Relaxed structures from a DFT study of the etch step *GeF + HF(g) → *GeF-F + H (on 1 O) (HF splitting its H-F bond; once the site has reacted with 1 HF) on bare rutile GeO2(110)

They can include metastable forms, forms that only their symmetry keeps from distorting, and reference structures, such as a clean host or a free molecule. Many lattices were held, and may come from another functional. Learned potentials proposed many of the starting structures, and made any amorphous part.

A slab (2 F, 48 Ge, 2 H and 96 O atoms), relaxed in r2SCAN+rVV10 with the first 72 atoms held:
148
Lattice="10.6193 0 0 3.3333 10.0826 0 0 0 27.5" pbc="T T F"
O 6.471 0.84 6
O 8.796 2.521 6
O 11.121 4.201 6
O 2.828 5.881 6
O 5.153 7.562 6
O 7.478 9.242 6
Ge 5.308 0 7.066
Ge 7.633 1.681 7.066
Ge 9.959 3.361 7.066
Ge 12.284 5.041 7.066
Ge 3.99 6.722 7.066
Ge 6.316 8.402 7.066
O 8.778 0.096 7.162
O 4.163 1.584 7.163
O 11.103 1.776 7.162
O 6.489 3.264 7.163
O 2.809 3.457 7.162
O 8.814 4.944 7.163
O 5.135 5.137 7.162
O 11.139 6.625 7.163
O 7.46 6.818 7.162
O 2.846 8.305 7.163
O 9.786 8.498 7.162
O 5.171 9.986 7.163
Ge 10.618 0 7.459
Ge 2.324 1.68 7.459
Ge 4.649 3.361 7.459
Ge 6.975 5.041 7.459
Ge 9.3 6.722 7.459
Ge 11.626 8.402 7.459
O 6.47 0.84 8.44
O 8.796 2.52 8.44
O 11.121 4.2 8.44
O 2.827 5.881 8.44
O 5.153 7.561 8.44
O 7.478 9.242 8.44
O 10.617 0 9.256
O 2.323 1.68 9.256
O 4.649 3.361 9.256
O 6.974 5.041 9.256
O 9.299 6.722 9.256
O 11.625 8.402 9.256
Ge 6.47 0.84 10.282
Ge 8.795 2.52 10.282
Ge 11.121 4.2 10.282
Ge 2.827 5.881 10.282
Ge 5.152 7.561 10.282
Ge 7.478 9.242 10.282
O 8.347 0.692 10.391
O 4.593 0.988 10.39
O 10.672 2.372 10.391
O 6.918 2.668 10.39
O 2.378 4.053 10.391
O 9.244 4.349 10.39
O 4.704 5.733 10.391
O 11.569 6.029 10.39
O 7.029 7.413 10.391
O 3.275 7.71 10.39
O 9.355 9.094 10.391
O 5.601 9.39 10.39
Ge 1.161 0.84 10.512
Ge 3.486 2.52 10.512
Ge 5.811 4.201 10.512
Ge 8.137 5.881 10.512
Ge 10.462 7.562 10.512
Ge 12.788 9.242 10.512
O 10.617 -0.001 11.677
O 2.323 1.68 11.677
O 4.649 3.36 11.677
O 6.974 5.041 11.677
O 9.3 6.721 11.677
O 11.625 8.402 11.677
O 2.829 5.882 12.247
O 7.476 9.241 12.247
O 6.481 0.862 12.254
O 8.79 2.528 12.272
O 11.096 4.197 12.254
O 5.151 7.563 12.251
Ge 5.315 0.006 13.398
Ge 12.275 5.036 13.398
Ge 3.986 6.725 13.419
Ge 6.313 8.407 13.419
O 8.746 0.142 13.542
O 4.197 1.532 13.532
Ge 7.654 1.693 13.473
O 11.07 1.821 13.542
Ge 9.939 3.345 13.474
O 2.769 3.508 13.512
O 5.1 5.195 13.537
O 11.177 6.577 13.532
O 7.416 6.869 13.537
O 2.884 8.254 13.542
O 9.75 8.552 13.512
O 5.207 9.933 13.542
Ge 10.615 0.003 13.649
Ge 2.321 1.681 13.642
O 6.519 3.228 13.567
Ge 4.639 3.362 13.615
O 8.838 4.904 13.567
Ge 6.971 5.045 13.635
Ge 9.301 6.731 13.615
Ge 11.624 8.404 13.642
O 6.455 0.817 14.659
O 8.801 2.513 14.744
O 11.148 4.208 14.659
O 2.835 5.877 14.674
O 5.154 7.559 14.678
O 7.479 9.234 14.674
O 2.326 1.682 15.489
O 4.59 3.384 15.457
O 6.941 5.086 15.528
O 9.295 6.785 15.457
O 11.622 8.4 15.489
O 3.338 10.073 15.501
Ge 6.454 0.845 16.452
Ge 11.121 4.218 16.452
Ge 2.831 5.886 16.474
Ge 5.148 7.568 16.474
Ge 7.472 9.239 16.474
O 6.878 2.632 16.619
O 9.292 4.376 16.618
O 8.265 0.727 16.73
Ge 8.782 2.539 16.716
O 10.666 2.461 16.73
Ge 5.756 4.147 16.745
Ge 8.205 5.917 16.744
Ge 1.145 0.878 16.846
O 4.614 0.939 16.753
O 2.344 4.118 16.783
O 4.694 5.779 16.791
O 11.609 5.995 16.753
O 6.99 7.438 16.791
O 3.319 7.655 16.784
O 9.304 9.147 16.783
O 5.639 9.332 16.783
Ge 12.757 9.269 16.846
Ge 3.462 2.514 16.878
Ge 10.476 7.582 16.878
O 10.595 0.03 17.923
O 2.315 1.669 17.944
O 4.654 3.366 17.915
O 7.007 4.996 17.947
O 9.293 6.718 17.914
O 11.638 8.407 17.945
F 8.646 2.729 18.466
H 7.465 4.363 18.538
H 10.323 0.429 19.539
F 10.195 0.633 20.448

A slab (2 F, 48 Ge, 2 H and 96 O atoms), relaxed in r2SCAN+rVV10 with the first 72 atoms held:
148
Lattice="10.6193 0 0 3.3333 10.0826 0 0 0 27.5" pbc="T T F"
O 6.471 0.84 6
O 8.796 2.521 6
O 11.121 4.201 6
O 2.828 5.881 6
O 5.153 7.562 6
O 7.478 9.242 6
Ge 5.308 0 7.066
Ge 7.633 1.681 7.066
Ge 9.959 3.361 7.066
Ge 12.284 5.041 7.066
Ge 3.99 6.722 7.066
Ge 6.316 8.402 7.066
O 8.778 0.096 7.162
O 4.163 1.584 7.163
O 11.103 1.776 7.162
O 6.489 3.264 7.163
O 2.809 3.457 7.162
O 8.814 4.944 7.163
O 5.135 5.137 7.162
O 11.139 6.625 7.163
O 7.46 6.818 7.162
O 2.846 8.305 7.163
O 9.786 8.498 7.162
O 5.171 9.986 7.163
Ge 10.618 0 7.459
Ge 2.324 1.68 7.459
Ge 4.649 3.361 7.459
Ge 6.975 5.041 7.459
Ge 9.3 6.722 7.459
Ge 11.626 8.402 7.459
O 6.47 0.84 8.44
O 8.796 2.52 8.44
O 11.121 4.2 8.44
O 2.827 5.881 8.44
O 5.153 7.561 8.44
O 7.478 9.242 8.44
O 10.617 0 9.256
O 2.323 1.68 9.256
O 4.649 3.361 9.256
O 6.974 5.041 9.256
O 9.299 6.722 9.256
O 11.625 8.402 9.256
Ge 6.47 0.84 10.282
Ge 8.795 2.52 10.282
Ge 11.121 4.2 10.282
Ge 2.827 5.881 10.282
Ge 5.152 7.561 10.282
Ge 7.478 9.242 10.282
O 8.347 0.692 10.391
O 4.593 0.988 10.39
O 10.672 2.372 10.391
O 6.918 2.668 10.39
O 2.378 4.053 10.391
O 9.244 4.349 10.39
O 4.704 5.733 10.391
O 11.569 6.029 10.39
O 7.029 7.413 10.391
O 3.275 7.71 10.39
O 9.355 9.094 10.391
O 5.601 9.39 10.39
Ge 1.161 0.84 10.512
Ge 3.486 2.52 10.512
Ge 5.811 4.201 10.512
Ge 8.137 5.881 10.512
Ge 10.462 7.562 10.512
Ge 12.788 9.242 10.512
O 10.617 -0.001 11.677
O 2.323 1.68 11.677
O 4.649 3.36 11.677
O 6.974 5.041 11.677
O 9.3 6.721 11.677
O 11.625 8.402 11.677
O 8.796 2.52 12.199
O 5.152 7.562 12.247
O 6.496 0.859 12.276
O 11.095 4.182 12.275
O 2.818 5.875 12.252
O 7.487 9.248 12.252
Ge 5.332 0.017 13.418
Ge 12.26 5.023 13.418
Ge 3.984 6.716 13.411
Ge 6.322 8.406 13.411
O 8.758 0.122 13.546
O 4.199 1.535 13.544
Ge 7.689 1.72 13.475
O 11.085 1.803 13.546
O 6.507 3.236 13.546
Ge 9.903 3.32 13.475
O 2.773 3.505 13.543
O 8.834 4.918 13.547
O 11.174 6.574 13.543
O 9.752 8.548 13.542
Ge 10.614 0.005 13.64
Ge 2.323 1.678 13.625
Ge 4.649 3.361 13.624
Ge 6.978 5.035 13.64
O 5.096 5.197 13.558
Ge 9.299 6.722 13.623
O 7.415 6.873 13.558
O 2.891 8.249 13.56
Ge 11.626 8.401 13.624
O 5.21 9.925 13.56
O 6.486 0.851 14.694
O 8.796 2.52 14.655
O 11.107 4.187 14.694
O 2.816 5.871 14.672
O 5.154 7.56 14.663
O 7.491 9.25 14.672
O 2.321 1.698 15.488
O 4.651 3.343 15.487
O 6.968 5.047 15.541
O 9.315 6.717 15.485
O 11.609 8.407 15.486
O 3.338 10.075 15.541
Ge 5.153 7.561 16.447
Ge 6.522 0.876 16.479
Ge 11.069 4.165 16.478
Ge 2.806 5.865 16.465
Ge 7.501 9.257 16.465
O 4.666 5.779 16.749
O 6.998 7.464 16.748
O 3.309 7.657 16.746
O 5.641 9.342 16.747
Ge 1.198 0.879 16.784
O 4.646 0.949 16.772
O 2.326 4.09 16.775
Ge 5.775 4.16 16.783
Ge 8.188 5.903 16.779
O 11.59 5.968 16.773
O 9.336 9.156 16.775
Ge 12.738 9.22 16.781
O 8.32 0.74 16.881
O 10.637 2.417 16.901
Ge 3.486 2.519 16.899
O 6.956 2.623 16.901
O 9.273 4.3 16.879
Ge 10.463 7.561 16.898
Ge 8.798 2.518 17.559
O 2.34 1.631 17.947
O 4.634 3.406 17.946
O 9.262 6.748 17.944
O 11.666 8.373 17.945
O 6.883 5.169 17.952
O 3.425 9.952 17.952
H 10.256 0.489 18.607
H 7.337 4.55 18.607
F 9.431 1.592 19.004
F 8.167 3.443 19.002

A slab (2 F, 48 Ge, 2 H and 96 O atoms), relaxed in r2SCAN+rVV10 with the first 72 atoms held:
148
Lattice="10.6193 0 0 3.3333 10.0826 0 0 0 27.5" pbc="T T F"
O 6.471 0.84 6
O 8.796 2.521 6
O 11.121 4.201 6
O 2.828 5.881 6
O 5.153 7.562 6
O 7.478 9.242 6
Ge 5.308 0 7.066
Ge 7.633 1.681 7.066
Ge 9.959 3.361 7.066
Ge 12.284 5.041 7.066
Ge 3.99 6.722 7.066
Ge 6.316 8.402 7.066
O 8.778 0.096 7.162
O 4.163 1.584 7.163
O 11.103 1.776 7.162
O 6.489 3.264 7.163
O 2.809 3.457 7.162
O 8.814 4.944 7.163
O 5.135 5.137 7.162
O 11.139 6.625 7.163
O 7.46 6.818 7.162
O 2.846 8.305 7.163
O 9.786 8.498 7.162
O 5.171 9.986 7.163
Ge 10.618 0 7.459
Ge 2.324 1.68 7.459
Ge 4.649 3.361 7.459
Ge 6.975 5.041 7.459
Ge 9.3 6.722 7.459
Ge 11.626 8.402 7.459
O 6.47 0.84 8.44
O 8.796 2.52 8.44
O 11.121 4.2 8.44
O 2.827 5.881 8.44
O 5.153 7.561 8.44
O 7.478 9.242 8.44
O 10.617 0 9.256
O 2.323 1.68 9.256
O 4.649 3.361 9.256
O 6.974 5.041 9.256
O 9.299 6.722 9.256
O 11.625 8.402 9.256
Ge 6.47 0.84 10.282
Ge 8.795 2.52 10.282
Ge 11.121 4.2 10.282
Ge 2.827 5.881 10.282
Ge 5.152 7.561 10.282
Ge 7.478 9.242 10.282
O 8.347 0.692 10.391
O 4.593 0.988 10.39
O 10.672 2.372 10.391
O 6.918 2.668 10.39
O 2.378 4.053 10.391
O 9.244 4.349 10.39
O 4.704 5.733 10.391
O 11.569 6.029 10.39
O 7.029 7.413 10.391
O 3.275 7.71 10.39
O 9.355 9.094 10.391
O 5.601 9.39 10.39
Ge 1.161 0.84 10.512
Ge 3.486 2.52 10.512
Ge 5.811 4.201 10.512
Ge 8.137 5.881 10.512
Ge 10.462 7.562 10.512
Ge 12.788 9.242 10.512
O 10.617 -0.001 11.677
O 2.323 1.68 11.677
O 4.649 3.36 11.677
O 6.974 5.041 11.677
O 9.3 6.721 11.677
O 11.625 8.402 11.677
O 2.822 5.872 12.249
O 5.153 7.561 12.247
O 7.48 9.238 12.247
O 6.479 0.858 12.251
O 8.802 2.531 12.27
O 11.102 4.196 12.265
Ge 5.314 0.005 13.403
Ge 7.653 1.69 13.447
Ge 12.269 5.03 13.427
Ge 3.982 6.722 13.406
Ge 6.313 8.406 13.415
O 8.744 0.14 13.54
O 4.2 1.53 13.524
Ge 9.955 3.353 13.489
O 2.773 3.503 13.527
O 5.1 5.192 13.536
O 11.177 6.581 13.533
O 7.416 6.868 13.538
O 2.882 8.25 13.531
O 9.751 8.556 13.516
O 5.21 9.931 13.533
Ge 2.323 1.679 13.646
O 11.072 1.819 13.552
O 6.521 3.226 13.556
Ge 4.642 3.358 13.61
O 8.837 4.903 13.567
Ge 6.971 5.043 13.627
Ge 9.304 6.729 13.61
Ge 11.626 8.403 13.646
Ge 13.95 10.08 13.646
O 6.457 0.832 14.665
O 8.778 2.505 14.721
O 11.144 4.216 14.699
O 2.842 5.883 14.668
O 5.152 7.56 14.671
O 7.48 9.237 14.673
O 9.298 6.787 15.449
O 2.349 1.656 15.491
O 4.618 3.358 15.456
O 6.935 5.075 15.523
O 11.626 8.405 15.497
O 3.345 10.044 15.49
Ge 6.457 0.839 16.458
Ge 2.833 5.882 16.462
Ge 5.152 7.565 16.464
Ge 7.478 9.236 16.47
O 10.654 2.418 16.613
Ge 8.794 2.522 16.629
Ge 11.121 4.21 16.558
O 9.256 4.353 16.569
O 8.269 0.728 16.749
O 6.906 2.631 16.707
Ge 5.751 4.148 16.739
Ge 8.209 5.911 16.714
O 11.623 6.003 16.738
Ge 1.136 0.862 16.842
O 4.621 0.935 16.775
O 2.365 4.116 16.755
O 4.696 5.773 16.775
O 6.997 7.432 16.775
O 3.325 7.647 16.791
O 9.31 9.14 16.785
O 5.649 9.325 16.793
Ge 3.456 2.512 16.873
Ge 10.492 7.572 16.872
Ge 12.775 9.261 16.867
O 10.602 0.029 17.929
O 2.294 1.684 17.941
O 4.654 3.363 17.915
O 6.982 5.032 17.942
O 9.3 6.693 17.899
O 11.636 8.406 17.955
F 8.878 2.754 18.485
F 10.898 4.071 18.602
H 7.397 4.448 18.597
H 10.085 3.489 18.706

A slab (2 F, 48 Ge, 2 H and 96 O atoms), relaxed in r2SCAN+rVV10 with the first 72 atoms held:
148
Lattice="10.6193 0 0 3.3333 10.0826 0 0 0 27.5" pbc="T T F"
O 6.471 0.84 6
O 8.796 2.521 6
O 11.121 4.201 6
O 2.828 5.881 6
O 5.153 7.562 6
O 7.478 9.242 6
Ge 5.308 0 7.066
Ge 7.633 1.681 7.066
Ge 9.959 3.361 7.066
Ge 12.284 5.041 7.066
Ge 3.99 6.722 7.066
Ge 6.316 8.402 7.066
O 8.778 0.096 7.162
O 4.163 1.584 7.163
O 11.103 1.776 7.162
O 6.489 3.264 7.163
O 2.809 3.457 7.162
O 8.814 4.944 7.163
O 5.135 5.137 7.162
O 11.139 6.625 7.163
O 7.46 6.818 7.162
O 2.846 8.305 7.163
O 9.786 8.498 7.162
O 5.171 9.986 7.163
Ge 10.618 0 7.459
Ge 2.324 1.68 7.459
Ge 4.649 3.361 7.459
Ge 6.975 5.041 7.459
Ge 9.3 6.722 7.459
Ge 11.626 8.402 7.459
O 6.47 0.84 8.44
O 8.796 2.52 8.44
O 11.121 4.2 8.44
O 2.827 5.881 8.44
O 5.153 7.561 8.44
O 7.478 9.242 8.44
O 10.617 0 9.256
O 2.323 1.68 9.256
O 4.649 3.361 9.256
O 6.974 5.041 9.256
O 9.299 6.722 9.256
O 11.625 8.402 9.256
Ge 6.47 0.84 10.282
Ge 8.795 2.52 10.282
Ge 11.121 4.2 10.282
Ge 2.827 5.881 10.282
Ge 5.152 7.561 10.282
Ge 7.478 9.242 10.282
O 8.347 0.692 10.391
O 4.593 0.988 10.39
O 10.672 2.372 10.391
O 6.918 2.668 10.39
O 2.378 4.053 10.391
O 9.244 4.349 10.39
O 4.704 5.733 10.391
O 11.569 6.029 10.39
O 7.029 7.413 10.391
O 3.275 7.71 10.39
O 9.355 9.094 10.391
O 5.601 9.39 10.39
Ge 1.161 0.84 10.512
Ge 3.486 2.52 10.512
Ge 5.811 4.201 10.512
Ge 8.137 5.881 10.512
Ge 10.462 7.562 10.512
Ge 12.788 9.242 10.512
O 10.617 -0.001 11.677
O 2.323 1.68 11.677
O 4.649 3.36 11.677
O 6.974 5.041 11.677
O 9.3 6.721 11.677
O 11.625 8.402 11.677
O 2.827 5.884 12.246
O 7.475 9.243 12.246
O 6.481 0.864 12.254
O 8.79 2.529 12.272
O 11.095 4.197 12.254
O 5.149 7.566 12.251
Ge 5.314 0.008 13.398
Ge 12.274 5.037 13.397
Ge 3.985 6.727 13.418
Ge 6.312 8.409 13.418
O 8.745 0.143 13.542
O 4.195 1.534 13.533
Ge 7.653 1.695 13.474
O 11.069 1.822 13.543
Ge 9.938 3.346 13.474
O 2.768 3.509 13.511
O 5.099 5.197 13.534
O 11.176 6.579 13.532
O 7.415 6.871 13.534
O 2.882 8.256 13.543
O 9.749 8.554 13.511
O 5.206 9.935 13.543
Ge 10.614 0.004 13.65
Ge 2.32 1.683 13.643
O 6.518 3.23 13.568
Ge 4.638 3.364 13.615
O 8.837 4.905 13.567
Ge 6.97 5.047 13.635
Ge 9.3 6.732 13.614
Ge 11.623 8.406 13.643
O 6.455 0.819 14.659
O 8.799 2.515 14.745
O 11.146 4.209 14.659
O 2.834 5.879 14.673
O 5.153 7.561 14.677
O 7.479 9.236 14.673
O 2.324 1.686 15.491
O 4.587 3.389 15.456
O 6.939 5.09 15.526
O 9.293 6.789 15.456
O 11.619 8.403 15.49
O 3.335 10.078 15.503
Ge 6.452 0.849 16.453
Ge 11.119 4.222 16.452
Ge 2.829 5.889 16.472
Ge 5.146 7.572 16.472
Ge 7.47 9.243 16.473
O 6.876 2.636 16.619
O 9.289 4.38 16.618
O 8.263 0.73 16.733
Ge 8.78 2.543 16.718
O 10.664 2.465 16.732
Ge 5.753 4.151 16.743
Ge 8.203 5.921 16.743
Ge 1.143 0.882 16.849
O 4.611 0.943 16.752
O 2.342 4.121 16.783
O 4.691 5.783 16.789
O 11.608 5.999 16.751
O 6.987 7.442 16.789
O 3.316 7.659 16.78
O 9.302 9.151 16.784
O 5.637 9.337 16.782
Ge 12.755 9.272 16.848
Ge 3.459 2.517 16.88
Ge 10.475 7.587 16.88
O 10.595 0.031 17.925
O 2.313 1.672 17.948
O 4.652 3.371 17.914
O 7.002 5.004 17.945
O 9.29 6.722 17.914
O 11.638 8.409 17.947
F 8.645 2.733 18.467
H 7.457 4.375 18.541
H 10.29 0.417 19.533
F 10.116 0.623 20.434

A slab (2 F, 48 Ge, 2 H and 96 O atoms), relaxed in r2SCAN+rVV10 with the first 72 atoms held:
148
Lattice="10.6193 0 0 3.3333 10.0826 0 0 0 27.5" pbc="T T F"
O 6.471 0.84 6
O 8.796 2.521 6
O 11.121 4.201 6
O 2.828 5.881 6
O 5.153 7.562 6
O 7.478 9.242 6
Ge 5.308 0 7.066
Ge 7.633 1.681 7.066
Ge 9.959 3.361 7.066
Ge 12.284 5.041 7.066
Ge 3.99 6.722 7.066
Ge 6.316 8.402 7.066
O 8.778 0.096 7.162
O 4.163 1.584 7.163
O 11.103 1.776 7.162
O 6.489 3.264 7.163
O 2.809 3.457 7.162
O 8.814 4.944 7.163
O 5.135 5.137 7.162
O 11.139 6.625 7.163
O 7.46 6.818 7.162
O 2.846 8.305 7.163
O 9.786 8.498 7.162
O 5.171 9.986 7.163
Ge 10.618 0 7.459
Ge 2.324 1.68 7.459
Ge 4.649 3.361 7.459
Ge 6.975 5.041 7.459
Ge 9.3 6.722 7.459
Ge 11.626 8.402 7.459
O 6.47 0.84 8.44
O 8.796 2.52 8.44
O 11.121 4.2 8.44
O 2.827 5.881 8.44
O 5.153 7.561 8.44
O 7.478 9.242 8.44
O 10.617 0 9.256
O 2.323 1.68 9.256
O 4.649 3.361 9.256
O 6.974 5.041 9.256
O 9.299 6.722 9.256
O 11.625 8.402 9.256
Ge 6.47 0.84 10.282
Ge 8.795 2.52 10.282
Ge 11.121 4.2 10.282
Ge 2.827 5.881 10.282
Ge 5.152 7.561 10.282
Ge 7.478 9.242 10.282
O 8.347 0.692 10.391
O 4.593 0.988 10.39
O 10.672 2.372 10.391
O 6.918 2.668 10.39
O 2.378 4.053 10.391
O 9.244 4.349 10.39
O 4.704 5.733 10.391
O 11.569 6.029 10.39
O 7.029 7.413 10.391
O 3.275 7.71 10.39
O 9.355 9.094 10.391
O 5.601 9.39 10.39
Ge 1.161 0.84 10.512
Ge 3.486 2.52 10.512
Ge 5.811 4.201 10.512
Ge 8.137 5.881 10.512
Ge 10.462 7.562 10.512
Ge 12.788 9.242 10.512
O 10.617 -0.001 11.677
O 2.323 1.68 11.677
O 4.649 3.36 11.677
O 6.974 5.041 11.677
O 9.3 6.721 11.677
O 11.625 8.402 11.677
O 8.795 2.521 12.197
O 5.152 7.562 12.248
O 6.496 0.858 12.275
O 11.095 4.183 12.275
O 2.818 5.876 12.254
O 7.487 9.248 12.254
Ge 5.333 0.015 13.419
Ge 12.258 5.026 13.419
Ge 3.984 6.717 13.412
Ge 6.322 8.406 13.412
O 8.758 0.123 13.543
O 4.204 1.535 13.537
Ge 7.686 1.722 13.474
O 11.086 1.802 13.55
Ge 9.906 3.318 13.474
O 2.769 3.506 13.537
O 8.834 4.917 13.544
O 11.175 6.579 13.548
O 9.75 8.544 13.547
Ge 10.612 0.003 13.641
Ge 2.327 1.677 13.619
O 6.505 3.238 13.551
Ge 4.646 3.363 13.619
Ge 6.98 5.037 13.641
O 5.098 5.199 13.559
Ge 9.299 6.719 13.628
O 7.417 6.874 13.56
O 2.889 8.249 13.56
Ge 11.626 8.404 13.628
O 5.208 9.924 13.559
O 6.496 0.834 14.692
O 8.796 2.52 14.65
O 11.097 4.206 14.693
O 2.816 5.873 14.675
O 5.153 7.561 14.666
O 7.49 9.249 14.675
O 2.342 1.687 15.475
O 4.631 3.355 15.476
O 6.978 5.063 15.545
O 9.318 6.7 15.497
O 11.607 8.424 15.497
O 3.327 10.061 15.545
Ge 5.153 7.562 16.449
Ge 6.514 0.888 16.478
Ge 11.079 4.152 16.478
Ge 2.807 5.866 16.468
Ge 7.499 9.257 16.468
O 4.668 5.779 16.746
O 5.638 9.345 16.746
Ge 1.194 0.892 16.759
O 4.644 0.95 16.778
O 10.633 2.397 16.755
O 6.959 2.643 16.756
O 2.329 4.092 16.779
Ge 5.779 4.149 16.76
Ge 8.185 5.906 16.804
O 11.589 5.966 16.772
O 6.996 7.464 16.766
O 3.31 7.659 16.764
O 9.336 9.158 16.773
Ge 12.741 9.218 16.804
Ge 3.486 2.52 16.894
Ge 10.463 7.562 16.9
O 8.3 0.748 16.994
O 9.292 4.293 16.995
Ge 8.797 2.52 17.55
O 2.324 1.645 17.934
O 4.649 3.396 17.935
O 6.885 5.147 17.96
O 9.26 6.761 17.957
O 11.666 8.363 17.956
O 3.421 9.977 17.959
H 10.315 0.546 18.612
H 7.278 4.493 18.612
F 9.711 1.851 18.976
F 7.884 3.191 18.976
